Calculated properties

SnSi11 (P1, no. 1); HSE06@PBE; theoretical bandgap: 0.91 eV
HfSnS4 (Pc, no. 7); PBE0@PBE; theoretical bandgap: 1.64 eV
ReWMoO9 (P2/m, no. 10); PBEsol; theoretical bandgap: 0.00 eV
ordered PbTe0.5S0.5 (P4/mmm, no. 123); HSE06 (remark: doubtful: the step to a band edge, which was taken from another method's bands, may not hold here); theoretical bandgap: 0.00 eV